DFT results

Compound  System  Theory  Remark  Result
α-cristobalite SiO2(101) slab with single (Q3) silanols at a coverage of 4.9 nm⁻²  C atom (in a molecule with no bond to the surface; bonded to 2 O and C) of intact adsorbed tBuCOOH, coverage 0.61 × 10¹⁴ cm⁻²  HSE06 ΔSCF on r²SCAN+rVV10 geometries  its lab check passed, but had no case like this  core-level C 1s binding energy (from the vacuum level of the adsorbate-free surface, calibrated to one measured line) 294.99 eV
clean Ru(0001)  C atom (bonded to 3 H and Si; one of 3 alike) of intact adsorbed SiMe3F, coverage 0.99 × 10¹⁴ cm⁻²  r²SCAN ΔSCF on r²SCAN+rVV10 geometries  its lab check passed, but had no case like this; at best metastable, as a reacted form is lower  core-level C 1s binding energy (from the Fermi level, calibrated to one measured line) 284.10 eV
clean Mo(110)  C atom (in C10H24MoN3; bonded to 3 H and C; one of 6 alike) of reacted Mo(NtBu)2(NMe2)2 (split into C10H24MoN3 (on Mo) and C2H6N (on Mo)), coverage 0.65 × 10¹⁴ cm⁻²  RPBE ΔSCF on r²SCAN+rVV10 geometries  its lab check passed, but had no case like this; other products may be lower  core-level C 1s binding energy (from the Fermi level, calibrated to one measured line) 284.81 eV
clean m-HfO2(001)  C atom (in CH3O; bonded to 3 H and O) of reacted MeOH (split into CH3O (on Hf) and H (on O)), coverage 0.95 × 10¹⁴ cm⁻²  PBEsol ΔSCF on r²SCAN+rVV10 geometries  its lab check passed, but had no case like this; the surface is metastable, as it has a lower form; other products may be lower  core-level C 1s binding energy (from the vacuum level of the adsorbate-free surface, calibrated to one measured line) 291.72 eV